Simulation summary

TaGaO$_4$ (#65), +1% axial strain in the [010] direction | optB88-vdW | calculated lowest direct band-gap energy E$_{dir}$ 1.970 eV